DFT results

- In-Ga-Zn oxide (amorphous, 2:1:2 metal atomic ratio), O atom (neighbours Ga at 1.90 Å (which has 3 O), In at 2.19 Å (6 O), In at 2.20 Å (6 O), Zn at 2.42 Å (6 O); 3.03 Å from the defect) at an O vacancy (charge +1; the missing O was bonded to 3 In and 1 Ga; nearest metals Ga at 1.8 Å, In at 2.4 Å, In at 2.4 Å, In at 2.5 Å and Ga at 3.6 Å): HSE06 on r²SCAN geometries (remark: a learned potential made the glass; this form is never the stable one in HSE06) net s spin on the atom (in its PAW sphere) 0.004 electrons, net p spin on the atom (in its PAW sphere) 0.046 electrons
- amorphous SiO2 with 4.1 Si-CH3 per nm², C atom (in a molecule with no bond to the surface; bonded to 3 F and C) of intact adsorbed CF3COOH, coverage 0.69 per nm²: r²SCAN+rVV10 (remark: one small patch, and a learned potential made the glass) shortest bond length C-F 1.33 Å, longest bond length C-F 1.34 Å, bond length C-C 1.54 Å, height above the adsorbate-free surface's top heavy atom -0.7 Å
- clean Si(001)-(2×1) with a subsurface Ga atom under the reaction site, reaction SiH3CH3(g) → SiH2CH3* + H* (dissociative adsorption) at the two atoms of one dimer (bare Si and bare Si), 2.36 nm² cell: transition-state theory on rev-vdW-DF2//r²SCAN+rVV10 (remark: r2SCAN+rVV10 missed its lab check on barriers) log10 of the rate constant of crossing the barrier in s⁻¹ (from the adsorbed state, 800 °C) 10.3, log10 of the rate constant of crossing the barrier in s⁻¹ (from the adsorbed state, 1000 °C) 10.6
- Zn-doped wurtzite BeO with Zn on 4.17% of cation sites, stress-free, one quasi-random Be46Zn2O48 cell, single domain: r2SCAN (remark: not checked against measurements) piezoelectric constant d33 0.8 pm/V, piezoelectric constant d31 -0.4 pm/V, piezoelectric constant d15 -0.4 pm/V, piezoelectric constant d33,f of a clamped film (along c) 0.60 pm/V
- C + Br system (two neutral atoms in free space), lowest electronic state found, relative to the separate atoms: scalar-relativistic Hartree-Fock (remark: not checked against measurements) interaction energy (0.125 Å apart) 9940.1 eV, interaction energy (0.15 Å apart) 7161.1 eV, interaction energy (0.2 Å apart) 4102.2 eV, interaction energy (0.25 Å apart) 2616.4 eV, interaction energy (0.3 Å apart) 1797.3 eV, interaction energy (0.35 Å apart) 1250.0 eV
- Mn-doped polar orthorhombic ZrO₂ (Pca2₁) with Mn on 6.25% of cation sites and charge-compensating vacancies on 3.12% of O sites, stress-free, one quasi-random Zr30Mn2O62 cell: LDA mean static permittivity (at fixed strain) 24.7, static permittivity along the long axis a (at fixed strain) 21.0, static permittivity along b (at fixed strain) 25.6, static permittivity along the polar axis c (at fixed strain) 27.5
- conversion of adsorbed Ru(C₂H₅)F₄ and adsorbed hydrogen into adsorbed RuF₄ and adsorbed C₂H₆ on Ru(0001): harmonic transition-state theory on rev-vdW-DF2 (remark: this method missed its lab check on barriers; only an estimate, as no saddle converged) log10 of the forward rate constant in s⁻¹ (200 °C, per site at unit coverages) 2.0, log10 of the forward rate constant in s⁻¹ (300 °C, per site at unit coverages) 4.1, log10 of the forward rate constant in s⁻¹ (400 °C, per site at unit coverages) 5.5, log10 of the backward rate constant in s⁻¹ (300 °C, per site at unit coverages) 5.0
- α-gallium(III) nitride, substitutional S on the N site paired with a N vacancy, in the lowest form on its migration path: r2SCAN (remark: the pair may not be bound; a rival form or path lies close; not checked against measurements) lowest principal value of the elastic dipole (positive if it expands the crystal) (charge +2, Fermi level at the valence band top) 12.7 eV, middle principal value of the elastic dipole (positive if it expands the crystal) (charge +2, Fermi level at the valence band top) 15.2 eV, highest principal value of the elastic dipole (positive if it expands the crystal) (charge +2, Fermi level at the valence band top) 18.5 eV
- Heusler LiAg₂In, (111) top surface, current along [10-1], single crystal with fully diffuse surfaces: r²SCAN + a Boltzmann size-effect model (remark: not checked against measurements; its bulk resistivity comes from a calculation that missed its lab check) square-wire resistivity at 295 K (5 nm wide) 27.6 μΩ cm, square-wire resistivity at 295 K (10 nm wide) 17.2 μΩ cm, square-wire resistivity at 295 K (20 nm wide) 12.0 μΩ cm
- reactant complex of the gas-phase oxygen transfer MoI4 + N2O → MoOI4 + N2, triplet: ωB97M-V//ωB97X-D3(BJ) (remark: not checked against measurements) enthalpy at 298 K relative to the separated reactants -8.1 kJ/mol
- thermal ALD of CuAl2 on Al-terminated θ-CuAl2(001) from [CuCl]3, then AlCl3, then H2, doses: 10 Pa for 2 s then 100 Pa for 10 s then 100 Pa for 10 s, with 5 s purges: a mean-field microkinetic model on r²SCAN+rVV10//rev-vdW-DF2 (worse than guessing on published processes) (remark: this model missed its lab check; growth from the precursor alone may be false; saturation is unsure, as dense layers rebuild the surface; self-limited growth, off the film's composition) net Al growth per cycle (300 °C) 0.00 atoms/nm², net Cu growth per cycle (300 °C) 0.19 atoms/nm², net Al growth per cycle (400 °C) 0.00 atoms/nm², net Cu growth per cycle (400 °C) 4.2 atoms/nm²
- a-InZnO (In:Zn = 1:3), Zn atom (bonded to 4 O; 3.74 Å from the defect) at interstitial H (charge -1; as a hydroxyl; nearest metals Zn at 2.3 Å, Zn at 2.5 Å, Zn at 2.6 Å, In at 2.7 Å and Zn at 3.0 Å): r2SCAN (remark: not checked against measurements; a learned potential made the glass; it may ionize in a larger cell; metals trap two of the electrons, and in HSE06 such forms are almost never as stable as charge +1; without the cell's charged background, about 0.2 eV higher per unit of positive charge; with the core hole its sign may differ) initial-state Zn 1s binding-energy shift (relative to its element's mean in the defect-free film) 0.26 eV, initial-state Zn 1s binding-energy shift (relative to the same atom without the defect) 0.02 eV
- SiH2N(C(CH3)(NCH3))(CH3) adsorbed on Si-terminated MnP-type RhSi(011) (axes b < a < c): rev-vdW-DF2 shortest bond from adsorbate N to surface Si 1.86 Å, shortest bond from adsorbate Si to surface Rh 2.33 Å, shortest bond from adsorbate Si to surface Si 2.84 Å, shortest bond from adsorbate H to surface Rh 1.71 Å, longest C-N bond length within the adsorbate 1.47 Å, C-C bond length within the adsorbate 1.50 Å
- Si (silicon) (Fd3̄m), C_Si at a Lomer edge dislocation, Burgers vector 1/2⟨110⟩, line along ⟨110⟩, glide plane (001), core structure: 5/7 ring, one defect per 15.4 Å of line: HSE06 on r²SCAN geometries (remark: not checked against measurements; the crystal between the cell's cores is strongly sheared) most stable charge state (at the core, Fermi level at mid-gap) 0.00 e, most stable charge state (in the bulk, Fermi level at mid-gap) 0.00 e
- the reaction Al(CH3CH(CH2)CH3)3I* → Al(CH3CH(CH2)CH3)2I* + CH3CH(CH2)CH3* on Al-terminated γ-TiAl(110): harmonic transition-state theory on RPBE//rev-vdW-DF2 log10 of the forward rate constant in s⁻¹ (200 °C) 5.9, log10 of the forward rate constant in s⁻¹ (300 °C) 7.0, log10 of the forward rate constant in s⁻¹ (400 °C) 7.8, log10 of the backward rate constant in s⁻¹ (300 °C, per site at unit coverages) 6.1
- HfF₄(100) facet, reaction Hf* + 4 F* + SiCl4(g) → Hf vacancy + HfF3Cl(g) + SiFCl3(g) at a top Hf atom (originally bonded to 6 F), 1.52 nm² cell: ωB97M-V//r²SCAN+rVV10 (remark: r2SCAN+rVV10 missed its lab check on which materials etch) overall reaction energy per atom removed 3.34 eV
- HfZrO4 (Pc), vacancy of Zr, polar orthorhombic phase, Hf and Zr in alternate (001) planes, charge -1, spin 1/2, about C1 symmetry, nucleus: Hf with 7 O at 2.05 to 2.32 Å, 4.18 Å from the atom with the most spin: PBEsol on HSE06 geometries (remark: the state is in doubt; the isotropic part lacks core polarization) isotropic ¹⁷⁷Hf hyperfine coupling a 2.00 MHz, axial ¹⁷⁷Hf hyperfine coupling b (A∥ = a + 2b) 0.40 MHz
- H-terminated 4H-SiC(0001) (one H per surface Si atom), band of the symmetric Si-C stretch of CH3 bonded to Si (one mode per cell) at the reacting site after the step Si-H* + SiMe3(NMe2) → Si-SiMe3* + HNMe2, 1.0 nm² cell: PBEsol (remark: the product may have lower forms) mean length of the stretching bonds 1.885 Å
- D019 MoIr₃: r2SCAN (remark: not checked against measurements) electron-phonon coupling constant λ 0.405, transport electron-phonon coupling constant λ_tr (along a) 0.409, transport electron-phonon coupling constant λ_tr (along c) 0.423, logarithmic average phonon energy ω_log 18.8 meV
- bare Si(001)-2×1 surface, reaction BH3(g) → BH2* + H* (dissociative adsorption) at neighbouring atoms of two dimers in one row (bare Ge and bare Ge), 2.36 nm² cell: transition-state theory on r²SCAN+rVV10 (remark: this method missed its lab check on barriers; a higher saddle may lie on the way) log10 of the rate constant of crossing the barrier in s⁻¹ (from the adsorbed state, 400 °C) 5.6, log10 of the rate constant of crossing the barrier in s⁻¹ (from the adsorbed state, 600 °C) 7.4, log10 of the rate constant of crossing the barrier in s⁻¹ (from the adsorbed state, 800 °C) 8.5, log10 of the rate constant of crossing the barrier in s⁻¹ (from the adsorbed state, 1000 °C) 9.3
- unsupported (100) nanosheet comprising 2 cationic layers of orthorhombic Pca21-HfO₂, polar axis c, bare: r²SCAN+rVV10 (remark: not checked against measurements; the film left that phase as it relaxed, and what it became depends on the search) mean bond length of O bound to 2 cations (at the surface) 2.00 Å, mean Bader charge of O bound to 2 cations (at the surface) -1.27 e, mean bond length of O bound to 3 cations (at the surface) 2.09 Å, mean Bader charge of O bound to 3 cations (at the surface) -1.31 e
- Cl⁻ production by DEA to gas-phase ZnCl(OSiH₃) with Zn(OSiH₃) as the neutral fragment: CCSD(T)//ωB97X-D3(BJ) (remark: not checked against measurements) thermochemical threshold energy at 0 K 1.00 eV
- gas-phase reaction SiH3(vinyl) → SiH4 + C2H2: PBE0-D3(BJ) (remark: not checked against measurements) reaction enthalpy at 298 K 194.0 kJ/mol, reaction entropy at 298 K and 1 bar 118 J/(mol K)
- elementary step Mo(NH)Br* + H* → Mo(NH)* + HBr* on β-Mo₂N(001) with mixed Mo/N termination: harmonic transition-state theory on r²SCAN+rVV10//rev-vdW-DF2 (remark: the same calculation in rev-vdW-DF2 missed its lab check on barriers; probably too high; only an estimate, as no saddle converged) log10 of the forward rate constant in s⁻¹ (200 °C, per site at unit coverages) -18.8, log10 of the forward rate constant in s⁻¹ (300 °C, per site at unit coverages) -13.0, log10 of the forward rate constant in s⁻¹ (400 °C, per site at unit coverages) -8.8